r2SCAN + Landauer transport predicts that the [1$\bar{1}$0] Σ3 asymmetric tilt GB of face-centered cubic Ag, boundary plane (55$\bar{1}$)/(117) (remark: this method missed its lab check; a lower structure may exist) has a Sharvin-corrected specific resistance of 0.105 fΩ m², a mean probability of electron backscattering into the (55$\bar{1}$) grain for incidence from that grain of 10.4 %, a mean probability of electron backscattering into the (117) grain for incidence from that grain of 6.61 % and a ballistic Landauer conductance per unit area of 0.8088 ×10¹⁵ S/m².